Simulation summary

formula, symmetry, method, p-type doping limit above G0W0's valence-band top [eV], n-type doping limit below G0W0's conduction-band bottom [eV]
trigonal CaZn2P2, P-3m1, "r2SCAN for the defects, against the other code's G0W0 band edges", -0.45, 0.04